Simulation summary

oxygen interstitial in a TiN(001)/amorphous HfO2/TiN(001) sandwich with 5.2 additional oxygen atoms per nm², in the electrode, 2.3 Å from interface 1, 8.6×10¹³ cm⁻²
functional: r²SCAN
remark: one site in one model; the defect moves or rebonds away from this site
length of the O atom's shortest bond, to Ti: 2.08 Å
Bader charge of the O atom: -1.41 e